Computed values

Task: estimate the LDA on r2SCAN geometries result for the (111) ISF in ZnTe in F-43m, No. 216 (under 2% compressive biaxial strain in the plane).
Answer: step in an electron's potential energy across the fault (going towards the cation face) -0.035 eV

Q: What does PBEsol on r2SCAN geometries give for the CTB on (111) in GaP in F-43m, No. 216 (a rotation twin, under 2% compressive biaxial strain in the plane)?
A: The step in an electron's potential energy across the fault (going towards the cation face) is -0.012 eV.

Q: What does PBEsol on r2SCAN geometries give for the (111) lamella of four hexagonal-stacked layers in BeSe in F-43m, No. 216 (both faces together)?
A: The step in an electron's potential energy across the fault (going towards the cation face) is -0.030 eV.

Task: estimate the PBEsol on r2SCAN geometries result for the CTB on (111) in InAs in F-43m, No. 216 (a rotation twin, under 2% tensile biaxial strain in the plane).
Answer: step in an electron's potential energy across the fault (going towards the cation face) 0.020 eV

Q: What does LDA on r2SCAN geometries give for the inclusion of four cubically stacked layers on (0001) in ZnS in P63mc (both faces together)?
A: The step in an electron's potential energy across the fault (going towards the cation face) is -0.014 eV.

Task: estimate the LDA on r2SCAN geometries result for the (0001) double Shockley stacking fault (6,2) in SiC in P6_3mc, No. 186 (4H polytype, Zhdanov numbers counted towards the Si face, under 2% compressive biaxial strain in the plane).
Answer: step in an electron's potential energy across the fault (going towards the cation face) -0.208 eV

Task: estimate the PBEsol on r2SCAN geometries result for the (111) ISF in GaSb in F-43m, No. 216 (under 3% compressive strain along the plane's normal, counting the work against that constant stress).
Answer: step in an electron's potential energy across the fault (going towards the cation face) -0.018 eV

Q: What does PBEsol on r2SCAN geometries give for the twin lamella three spacings thick on (111) in InP in F-43m (both faces together)?
A: The step in an electron's potential energy across the fault (going towards the cation face) is 0.023 eV.

Q: What does HSE06 on r2SCAN geometries give for the coherent twin boundary on (111) in BN in F-43m (a rotation twin, under 2% compressive biaxial strain in the plane)?
A: The step in an electron's potential energy across the fault (going towards the cation face) is 0.030 eV.

Task: estimate the PBEsol on r2SCAN geometries result for the (111) lamella of four hexagonal-stacked layers in CdSe in F-43m, No. 216 (both faces together).
Answer: step in an electron's potential energy across the fault (going towards the cation face) 0.088 eV

Task: estimate the LDA on r2SCAN geometries result for the (0001) I1 intrinsic stacking fault in GaN in P6_3mc, No. 186 (under 3% tensile strain along the plane's normal, counting the work against that constant stress).
Answer: step in an electron's potential energy across the fault (going towards the cation face) -0.061 eV

Task: estimate the LDA on r2SCAN geometries result for the intrinsic stacking fault on (111) in InSb in F-43m.
Answer: step in an electron's potential energy across the fault (going towards the cation face) -0.007 eV